Simulation summary

At the PBEsol ΔSCF on r²SCAN+rVV10 geometries level, a surface Ti atom (bonded to 2 O and 3 N, and to O of the adsorbate; 1.1 Å below the adsorbate-free surface's top heavy atom; one of 3 alike) beside reacted butanal (turned into C4H9O2 (with OH from the slab, on Ti)) on fully oxygen-covered TiN(111), with the O adatoms extending the N sublattice and a third of them carrying H (coverage 1.08 × 10¹⁴ cm⁻²) (remark: its lab check passed, but had no case like this; an idealized termination; other products may be lower) shows a ΔBE(Ti 2p3/2) vs. the substrate peak of 0.22 eV. At the HSE06 ΔSCF on r²SCAN+rVV10 geometries level, a surface Ti atom (bonded to 6 O; 1.5 Å below the adsorbate-free surface's top heavy atom) beside the adsorbed product of the step O-H* + TiCl4 → O-TiCl3* + HCl on hydroxylated anatase TiO₂(001) at a terminal OH coverage of 4.7 nm⁻² (coverage 0.78 × 10¹⁴ cm⁻²) (remark: its lab check passed, but had no case like this; the real surface's full reconstruction is left out; the product may have lower forms; less sure, as electrons probably drifted into a level that the hole pulls down; less sure for a transition metal in a compound) shows a ΔBE(Ti 2p3/2) vs. the substrate peak of -0.06 eV. At the r²SCAN ΔSCF on r²SCAN+rVV10 geometries level, a surface Ti atom (bonded to H and 8 Si, and to C of the adsorbate; level with the adsorbate-free surface's top heavy atom) beside reacted Ta(NMe2)5 (split into C8H24N4Ta (on Si and Ti) and C2H6N (on Ti)) on clean C54-TiSi₂(001) slab (coverage 0.64 × 10¹⁴ cm⁻²) (remark: its lab check passed, but had no case like this; the thin slab distorts; the surface is metastable, as it has a lower form; other products may be lower) shows a ΔBE(Ti 2p3/2) vs. the substrate peak of 0.41 eV, an initial-state Ti 2p3/2 chemical shift referenced to the substrate signal of 0.74 eV and a relaxation contribution to the Ti 2p3/2 chemical shift with respect to the substrate peak of -0.33 eV. According to r²SCAN ΔSCF on r²SCAN+rVV10 geometries, a Ti atom (in ITi; bonded to I, and to 2 O and 2 Ru of the surface) of reacted TiI4 (split into ITi (on O and Ru) and 3 × I (on Ru)) on Ru(0001), with a quarter layer of O in hcp hollows (2×2) (coverage 0.99 per nm²) (remark: not checked against measurements; other products may be lower; less sure for a transition metal in a compound) has a core-level Ti 2p3/2 binding-energy shift (relative to Ti bonded to 4 I in gaseous titanium tetraiodide, after adding the adsorbate-free surface's work function) of -3.10 eV, an initial-state part of the Ti 2p3/2 shift (relative to Ti bonded to 4 I in gaseous titanium tetraiodide, after adding the adsorbate-free surface's work function) of -1.11 eV and a final-state (screening) part of the Ti 2p3/2 shift (relative to Ti bonded to 4 I in gaseous titanium tetraiodide, after adding the adsorbate-free surface's work function) of -1.99 eV.